DFT results

formula	symmetry	case	theory	remark	surface energy [J m-2]
tetragonal intermetallic NbMo₂ (110)	I4/mmm	13.4 Å thick layer	DFT-PBEsol	-	2.95
hexagonal intermetallic BaLaAu₄ (112̄0)	P6/mmm	4.8 Å thick layer	r²SCAN+SOC	doubtful: it includes the strain energy of another functional's geometry	0.89
monoclinic Zn₆S₅Te (100)	C2	17.4 Å thick layer	DFT-HSE06	-	0.45
tetragonal thorium gold silicide (ThAu₂Si₂)	I4/mmm	(100) surface, 8.6 Å thick layer	DFT-r2SCAN	-	1.23
orthorhombic intermetallic AgCu₆ (010)	Immm	8.7 Å thick layer	DFT-PBEsol	-	1.67
FeAl3	P42/mnm	(001) surface, 15.7 Å film	MS2	doubtful: it includes the strain energy of another functional's geometry	2.30
monoclinic K₂PbSeTe (010)	P2₁/m	13.5 Å thick layer	DFT-PBEsol	-	0.23
rhombohedral Zr₂Ti₂C₃N (112̄0)	R3̄m	7.9 Å thick layer	vdW-DF3-opt1	doubtful: it includes the strain energy of another functional's geometry	3.23
orthorhombic yttrium silver selenide (Y₂AgSe)	Cmcm	(001) surface, 6.2 Å thick layer	DFT (LDA)	doubtful: it includes the strain energy of another functional's geometry	1.34
SrPtWO6	P312	(11-20) surface, 10.5 Å film	DFT-PBEsol	doubtful: a missing or small moment may come from starting with too little spin, or none	1.04
K2SbBr5	C2	(001) surface, 15.7 Å film	DFT-PBEsol	-	0.06
monoclinic niobium sulfide (Nb₂S)	C2/m	(100) surface, 20.4 Å thick layer	DFT-r2SCAN	-	1.08
orthorhombic intermetallic TiTaW₄ (100)	Cmmm	8.9 Å thick layer	DFT-PBEsol	-	3.13
Mo2IrNiGe2	P-4m2	(001) surface, 12.6 Å film	DFT-PBEsol	-	1.69
tetragonal ordered Hf₀.₅Zr₂.₅In₂ (110)	P4/mmm	8.8 Å thick layer	HISS	doubtful: it includes the strain energy of another functional's geometry	1.59
orthorhombic calcium nickel oxide (CaNi₂O₅)	Pmmn	(100) surface, 5.4 Å thick layer	r²SCAN+rVV10	doubtful: it includes the strain energy of another functional's geometry	0.95
CaMnF6	C2/m	(100) surface, 3.9 Å film	r²SCAN+rVV10	-	0.47
orthorhombic Rb₂CdFCl₃ (100)	Immm	11.1 Å thick layer	DFT-HSE06	-	0.24
trigonal In₄NP₃ (112̄0)	P3m1	6.0 Å thick layer	BEEF-vdW	doubtful: it includes the strain energy of another functional's geometry	0.56
Cd3Zn2S5	Imm2	(100) surface, 4.0 Å film	r²SCAN+D3(BJ)	-	0.52
Au2SnSb	R3m	(11-20) surface, 10.3 Å film	vdW-DF-cx	doubtful: it includes the strain energy of another functional's geometry	0.66
hexagonal zirconium manganese germanide (ZrMn₆Ge₆)	P6/mmm	(101̄1) surface, 7.7 Å thick layer	DFT-r2SCAN	doubtful	1.44
rhombohedral strontium copper silicide (Sr₂CuSi)	R3m	(112̄0) surface, 10.4 Å thick layer	MS-B86bl	doubtful: it includes the strain energy of another functional's geometry	0.63
trigonal PbCd₂STe₂ (112̄0)	P3m1	11.7 Å thick layer	r²SCAN+SOC	doubtful: it includes the strain energy of another functional's geometry	0.21
triclinic ScSeS (100)	P1̄	11.2 Å thick layer	AM05	doubtful: it includes the strain energy of another functional's geometry	0.68
monoclinic hafnium titanium germanide (Hf₂Ti₃Ge₄)	P2₁/c	(100) surface, 12.9 Å thick layer	PET-OMAD-S (machine-learned potential)	-	1.78
MgMnPd6	I4mm	(100) surface, 7.8 Å film	AM05	doubtful: it includes the strain energy of another functional's geometry	1.79
V8Ir	I4/mmm	(100) surface, 8.9 Å film	DFT-r2SCAN	-	3.16
orthorhombic ruthenium tungsten oxide (RuWO₅)	Amm2	(110) surface, 5.4 Å thick layer	DFT-r2SCAN	-	0.55
monoclinic Mn₂Ag₂AsS₆ (110)	C2/m	10.1 Å thick layer	PET-OMat-S (machine-learned potential)	not the ground state	0.41
monoclinic manganese iron sulfide (MnFeS₃)	P2₁/m	(010) surface, 9.7 Å thick layer	DFT-HSE06	doubtful: it includes the strain energy of another functional's geometry	0.81
tetragonal uranium bismuth nitride (U₂BiN₂)	I4/mmm	(101) surface, 11.0 Å thick layer	PET-OMat-S (machine-learned potential)	-	1.09